amorphous Ga-Zn oxide (Ga:Zn = 1:1), O atom (bonded to 2 Ga and 2 Zn; 3.92 Å from the defect) at interstitial H (charge -1; as a hydroxyl; nearest metals Zn at 2.4 Å, Zn at 2.4 Å, Zn at 2.6 Å, Zn at 2.7 Å and Zn at 3.2 Å)
functional: r2SCAN
remark: such values missed their lab check; a learned potential made the glass; metals trap two of the electrons; includes a lasting rearrangement of the glass
¹⁷O NMR quadrupolar coupling parameter C_Q: -2.49 MHz
quadrupole asymmetry parameter η: 0.73

amorphous In-Ga-Zn oxide (In:Ga:Zn = 1:2:1), O atom (bonded to 2 Ga and 1 Zn; 3.15 Å from the defect) at an O vacancy (charge 0; the missing O was bonded to 1 In, 1 Ga and 1 Zn; nearest metals Ga at 1.7 Å, Zn at 1.7 Å, In at 2.9 Å, Ga at 3.1 Å and Ga at 3.2 Å)
functional: r2SCAN
remark: such values missed their lab check; a learned potential made the glass; includes a lasting rearrangement of the glass
¹⁷O NMR quadrupolar coupling parameter C_Q: 5.41 MHz
quadrupole asymmetry parameter η: 0.10

amorphous In-Ga oxide (In:Ga = 1:5), O atom (bonded to 2 In and 1 Ga; 3.31 Å from the defect) at interstitial H (charge -1; as a hydroxyl; nearest metals Ga at 2.2 Å, Ga at 2.4 Å, In at 2.7 Å, In at 3.0 Å and Ga at 3.2 Å)
functional: r2SCAN
remark: such values missed their lab check; a learned potential made the glass; metals trap two of the electrons, and in HSE06 such forms are almost never as stable as charge +1; includes a lasting rearrangement of the glass
¹⁷O NMR quadrupolar coupling parameter C_Q: 3.80 MHz
quadrupole asymmetry parameter η: 0.77

non-crystalline In-Zn oxide of metal composition In:Zn = 1:3, O atom (bonded to 2 In and 2 Zn; 3.00 Å from the defect) at an O vacancy holding one H (charge +1; as H on metal; the missing O was bonded to 1 In and 3 Zn; nearest metals Zn at 2.0 Å, Zn at 2.1 Å, In at 2.4 Å, Zn at 2.8 Å and Zn at 3.4 Å)
functional: r2SCAN
remark: such values missed their lab check; a learned potential made the glass
¹⁷O NMR quadrupolar coupling parameter C_Q: 1.39 MHz
quadrupole asymmetry parameter η: 0.58

In-Ga-Zn oxide (amorphous, 2:3:1 metal atomic ratio), O atom (bonded to 1 In and 2 Ga; to 2 In and 2 Ga without the defect; 3.11 Å from the defect) at an O vacancy (charge 0; the missing O was bonded to 2 In and 2 Ga; nearest metals Ga at 1.6 Å, In at 1.8 Å, In at 2.5 Å, Ga at 2.8 Å and Zn at 2.9 Å)
functional: HSE06 on r2SCAN geometries
remark: such values missed their lab check; a learned potential made the glass
¹⁷O NMR quadrupolar coupling parameter C_Q: 5.37 MHz

non-crystalline In-Ga oxide of metal composition In:Ga = 1:1, O atom (bonded to 2 In and 1 Ga; 1.80 Å from the defect) at interstitial H (charge +1; as a hydroxyl; nearest metals In at 2.7 Å, In at 2.7 Å, In at 2.8 Å, Ga at 3.0 Å and Ga at 3.4 Å)
functional: LAK on r2SCAN geometries
remark: such values missed their lab check; a learned potential made the glass
¹⁷O NMR quadrupolar coupling parameter C_Q: 2.94 MHz

non-crystalline In-Ga oxide of metal composition In:Ga = 1:2, O atom (bonded to 3 Ga; 3.88 Å from the defect) at an O vacancy holding one H (charge -1; as H on metal; the missing O was bonded to 1 In and 3 Ga; nearest metals Ga at 1.4 Å, Ga at 2.0 Å, Ga at 2.3 Å, In at 3.1 Å and Ga at 3.3 Å)
functional: HSE06 on r2SCAN geometries
remark: such values missed their lab check; a learned potential made the glass; metals trap two of the electrons, and in HSE06 such forms are almost never as stable as charge +1
¹⁷O NMR quadrupolar coupling parameter C_Q: -3.45 MHz

In-Ga-Zn oxide (amorphous, 3:2:1 metal atomic ratio), O atom (bonded to 2 In and 1 Ga; 2.79 Å from the defect) at an O vacancy holding one H (charge -1; as H on metal; the missing O was bonded to 2 In and 1 Ga; nearest metals Ga at 1.9 Å, In at 2.3 Å, In at 2.3 Å, In at 3.3 Å and In at 3.5 Å)
functional: LAK on r2SCAN geometries
remark: such values missed their lab check; a learned potential made the glass; it may ionize in a larger cell; metals trap two of the electrons, and in HSE06 such forms are almost never as stable as charge +1
¹⁷O NMR quadrupolar coupling parameter C_Q: 4.30 MHz

In-Ga-Zn oxide (amorphous, 2:1:3 metal atomic ratio), O atom (bonded to 1 In and 3 Zn; 3.58 Å from the defect) at interstitial H (charge +1; as a hydroxyl; nearest metals Zn at 2.4 Å, Zn at 2.5 Å, Zn at 2.6 Å, Ga at 2.9 Å and Zn at 3.2 Å)
functional: LAK on r2SCAN geometries
remark: such values missed their lab check; a learned potential made the glass; includes a lasting rearrangement of the glass
¹⁷O NMR quadrupolar coupling parameter C_Q: -1.79 MHz

In-Ga-Zn oxide (amorphous, 5:1:6 metal atomic ratio), O atom (bonded to 1 In, 1 Ga and 2 Zn; 2.19 Å from the defect) at interstitial H (charge +1; as a hydroxyl; nearest metals Zn at 2.4 Å, Ga at 2.6 Å, Zn at 2.6 Å, Zn at 2.7 Å and In at 2.8 Å)
functional: LAK on r2SCAN geometries
remark: such values missed their lab check; a learned potential made the glass
¹⁷O NMR quadrupolar coupling parameter C_Q: -2.96 MHz

In-Ga-Zn oxide (amorphous, 4:1:1 metal atomic ratio), O atom (bonded to 2 In and 1 Ga; 3.72 Å from the defect) at an O vacancy holding two H (charge +2; as one H on metal and a hydroxyl; the missing O was bonded to 3 In; nearest metals In at 2.1 Å, In at 2.1 Å, In at 2.2 Å, In at 3.0 Å and In at 3.5 Å)
functional: LAK on r2SCAN geometries
remark: such values missed their lab check; a learned potential made the glass; the structure isn't a minimum in HSE06
¹⁷O NMR quadrupolar coupling parameter C_Q: 4.50 MHz

amorphous Ga2O3 (a-Ga2O3), O atom (of a hydroxyl; neighbours Ga at 1.91 Å (which has 4 O), Ga at 2.05 Å (6 O), Ga at 2.30 Å (6 O); H at 0.976 Å; 0.98 Å from the defect) at interstitial H (charge +1; as a hydroxyl; nearest metals Ga at 2.3 Å, Ga at 2.4 Å, Ga at 2.7 Å, Ga at 2.7 Å and Ga at 3.0 Å)
functional: LAK on r2SCAN geometries
remark: such values missed their lab check; a learned potential made the glass; the sign means little, as η is near 1
¹⁷O NMR quadrupolar coupling parameter C_Q: -6.04 MHz
quadrupole asymmetry parameter η: 0.86

amorphous In-Ga-Zn oxide (In:Ga:Zn = 5:1:3), O atom (bonded to 2 In, 1 Ga and 1 Zn; 3.59 Å from the defect) at an O vacancy with one H 2.5 Å away (charge -1; as H on metal; the missing O was bonded to 2 In, 1 Ga and 1 Zn; the metals nearest to the vacant site are In at 1.8 Å, In at 1.9 Å, In at 2.7 Å, In at 3.3 Å and Ga at 3.6 Å)
functional: r2SCAN
remark: such values missed their lab check; a learned potential made the glass; it may ionize in a larger cell; metals trap two of the electrons, and in HSE06 such forms are almost never as stable as charge +1
¹⁷O NMR quadrupolar coupling parameter C_Q: 2.48 MHz
quadrupole asymmetry parameter η: 0.26

InGaZnO4 quenched into the amorphous state at 3 K ps⁻¹, O atom (bonded to 3 In and 1 Zn; 3.06 Å from the defect) at interstitial H (charge +1; as a hydroxyl; nearest metals Ga at 2.5 Å, In at 2.7 Å, Ga at 2.9 Å, In at 3.1 Å and Zn at 3.1 Å)
functional: r2SCAN
remark: such values missed their lab check; a learned potential made the glass
¹⁷O NMR quadrupolar coupling parameter C_Q: -2.29 MHz
quadrupole asymmetry parameter η: 0.35

amorphous In-Ga-Zn oxide (In:Ga:Zn = 1:3:6), O atom (bonded to 1 Ga and 3 Zn; 3.19 Å from the defect) at an O vacancy (charge +2; the missing O was bonded to 1 Ga and 2 Zn; nearest metals Zn at 1.8 Å, Ga at 2.4 Å, Zn at 2.5 Å, Zn at 2.7 Å and Ga at 2.8 Å)
functional: r2SCAN
remark: such values missed their lab check; a learned potential made the glass; includes a lasting rearrangement of the glass
¹⁷O NMR quadrupolar coupling parameter C_Q: -2.69 MHz
quadrupole asymmetry parameter η: 0.30

non-crystalline In-Zn oxide of metal composition In:Zn = 2:1, O atom (bonded to 2 In and 1 Zn; 3.34 Å from the defect) at an O vacancy holding one H (charge -1; as H on metal; the missing O was bonded to 4 In; nearest metals In at 1.7 Å, In at 2.4 Å, In at 2.5 Å, In at 2.5 Å and Zn at 2.8 Å)
functional: LAK on r2SCAN geometries
remark: such values missed their lab check; a learned potential made the glass; it may ionize in a larger cell; metals trap two of the electrons, and in HSE06 such forms are almost never as stable as charge +1; includes a lasting rearrangement of the glass
¹⁷O NMR quadrupolar coupling parameter C_Q: 4.19 MHz